a bilayer of GaSe-type GaInS2 (S-In-Ga-S from the bottom) on GaSe in AbbA BaaB stacking, sites lettered from the bottom, anions in capitals, strained to a common lattice
functional: rev-vdW-DF2 with spin-orbit coupling
remark: not checked against measurements
VB maximum position w.r.t. the vacuum above the slab (at 0.18 of the Γ→K segment): -5.648 eV
VBM weight on layer 1 from the bottom: 80 %
VBM weight on layer 2 from the bottom: 20 %
CBM at Γ vs. vacuum (top surface): -4.611 eV
wavefunction weight on layer 1 from the bottom at the conduction band edge Ec: 12 %
wavefunction weight on layer 2 from the bottom at the conduction band edge Ec: 88 %

a parallel bilayer of MgCl2 on ZrS2 in AbC BcA stacking, sites lettered from the bottom, anions in capitals, strained to a common lattice
functional: optB86b-vdW
remark: not checked against measurements
E_VBM − E_vac (top side): -6.472 eV
EC − E_vac,top: -5.400 eV

vertical stack of monolayer PtS₂ (top) and polar monolayer CuGaP₂Se₆ (bottom), √3×√3 on 1×1 cells, rotated by 30°, the polar layer strained to fit, the polar layer's dipole towards PtS2, which lies on its side with the Cu
functional: HSE06 on r2SCAN+rVV10 geometries
remark: not checked against measurements; the polarity is only the starting one, as the polar layer doesn't keep both
E_VBM referred to the vacuum level above, at K after zone folding into the supercell BZ: -5.758 eV
VBM weight on layer 1 from the bottom: 99 %
VBM weight on layer 2 from the bottom: 1 %
conduction band minimum relative to the vacuum above (at 0.72 of the way from Γ to K in the supercell's folded zone): -4.358 eV
wavefunction weight on layer 1 from the bottom at the conduction band edge Ec: 4 %
wavefunction weight on layer 2 from the bottom at the conduction band edge Ec: 96 %

6-layer stack of BN in Ab Bc Ab Bc Ca Ab stacking, sites lettered from the bottom, anions in capitals
functional: optB86b-vdW
remark: not checked against measurements
E_VBM − E_vac (top side): -5.576 eV
EC − E_vac,top: -1.548 eV